Computed values

We ran PET-OMAD-S (machine-learned potential) on ordered CuI0.5Br0.5 [P-4m2] and found that its S-wave velocity of the polycrystalline material is 1.576 km/s and its elastic Debye temperature θD is 183.2 K.
When La4PSe3 [Pm-3m] is calculated with PET-OMAD-S (machine-learned potential), the S-wave velocity of the polycrystalline material is 1.851 km/s and the elastic Debye temperature θD is 206.5 K.